tetragonal YBiSe (P4/nmm, #129), S at the Se position, dopant: S, 12.5% by r²SCAN -> length of lattice vector a 4.257 Å, c 8.907 Å, average bond length at the dopant site (5 nearest neighbors) 2.985 Å, volumetric strain based on volume per atom -0.673 %
tetragonal Sr2Pd4P3(100) surface (I-4m2, #119), film 8.4 angstroms in thickness by HISS (remark: doubtful: it includes the strain energy of another functional's geometry) -> E_surf 1.13 J/m^2
hexagonal Zr6CoIn2 (P-62m, #189), Sc at the Zr position (13-fold site), site fraction 1/18 by HSE06 -> energy of substitution -0.30 eV
orthorhombic Sb4SeTe5(100) surface (Imm2, #44), film 8.7 angstroms in thickness by WC -> DOS near EF (about ±0.2 eV) 0.378 states/eV per atom
monoclinic CaMgAsO4F (C2/c, #15), P at the O position (3-fold site), dopant: P, 6.25% by GW (G0W0@r2SCAN) (remark: doubtful) -> calculated width of the largest electronic gap close to EF 3.069 eV
In2Po5, Zn at the In position in a sheet, site fraction 1/10 by r²SCAN -> vacuum work function 4.98 eV
YNi2Ge (P63/mmc), (10-10) surface, 10.5 Å film by GGA-PBEsol -> DOS near EF (about ±0.2 eV) 0.671 states/eV per atom
Cu2InAlS2Se2 (C2), (100) surface, 8.3 Å film by HSE06 -> calculated minimum direct band gap 2.244 eV
orthorhombic Pt2GeSn (Pmmn, #59) by optB88-vdW -> average volume per atom 19.7 A^3/atom
TiGa13Al2As16 (R3) by mBEEF -> calculated width of the largest electronic gap close to EF 0.268 eV, calculated gap between the highest occupied and lowest unoccupied levels 0.000 eV
orthorhombic ScCuSnS3(110) surface (Cmc21, #36), film 10.8 angstroms in thickness by HSE12 -> electron affinity (EA) 3.29 eV
CaPdCd (Pnma), (010) surface, 8.6 Å film by HSEsol (remark: doubtful: it includes the strain energy of another functional's geometry) -> E_surf 0.96 J/m^2
triclinic TiCrCo10 (P1, #1) by GGA-PBEsol (remark: doubtful) -> net spin moment 0.78 μB/atom
tetragonal InAlP2 (P-4m2, #115) by r²SCAN -> length of lattice vector a 4.013 Å, c 5.688 Å
α-NbPt3, Au at the Pt position (site 2 of 2), site fraction 1/24 by r²SCAN -> DOS near EF (about ±0.4 eV) 0.536 states/eV per atom
triclinic GeSb3Se6 (P1, #1) by LDA -> DOS near EF (about ±0.4 eV) 0.475 states/eV per atom
orthorhombic GaAlBAs3(100) surface (Imm2, #44), film 9.4 angstroms in thickness by HSE06 (remark: doubtful: it includes the strain energy of another functional's geometry) -> E_surf 0.71 J/m^2
cubic CmO2 (Fm-3m, #225), Ta at the Cm position, site fraction 1/8 by r²SCAN -> energy of substitution -0.90 eV
tetragonal Sc5Rh4Sn (P4/mmm, #123), neutral antisite Sn on the Rh sublattice (site 2 of 2), pure-element reservoirs, 40-atom supercell by r²SCAN -> defect formation enthalpy ΔHf 1.77 eV
Au2Zn2Al, (010) film, about 14 Å thick (on the ordered crystal's own axes), with Ni for the outermost Au by GGA-PBEsol (remark: doubtful: the cells may differ in a second way, such as a distortion that only some of them made, so their differences needn't come from the stated change) -> vacuum work function 4.58 eV
tetragonal RbKCuAuCl2Br4 (I-4m2, #119) by r²SCAN -> average volume per atom 29.7 A^3/atom
BaSrNCl (R3m) by PET-OMAD-S (machine-learned potential) -> average volume per atom 24.5 A^3/atom
Ni2Cu4Al (R3m) by GGA-PBEsol -> formation energy -0.04 eV/atom
rhombohedral Mg2YCu9 (R-3m, #166) by LAK -> DOS near EF (about ±0.4 eV) 0.420 states/eV per atom
tetragonal Ti3Fe2Ga(110) surface (P4/mmm, #123), film 8.2 angstroms in thickness by rMS-RPBEl -> calculated band gap 0.00 eV
tetragonal ZrAu2(100) surface (I4/mmm, #139), film 7.1 angstroms in thickness by r2SCAN+SOC -> vacuum work function 4.08 eV
tetragonal LiAgAl2Se4 (I-4, #82) by BEEF-vdW -> calculated band gap 2.05 eV
orthorhombic GaAl5PAs5 (Pmm2, #25), neutral antisite Al on the As sublattice (site 2 of 5), pure-element reservoirs, 24-atom supercell by LDA (remark: doubtful: it includes the strain energy of another functional's geometry) -> defect formation enthalpy ΔHf 2.94 eV
tetragonal Sr2Rh4AgSb3 (P-4m2, #115) by BEEF-vdW -> DOS near EF (about ±0.4 eV) 0.642 states/eV per atom
monoclinic Tl5F3Br2 (C2/m, #12) by r²SCAN -> K0 11 GPa
Mn2GeO4 (manganese orthogermanate), (010)-oriented slab, thickness ~14 Å, Co replacing the outermost Mn atoms by HSE06 (remark: doubtful) -> calculated band gap 1.91 eV
CaMgCu (Pbcm), Al substituting for Mg, 1 in 8 by LDA -> DOS near EF (about ±0.4 eV) 0.513 states/eV per atom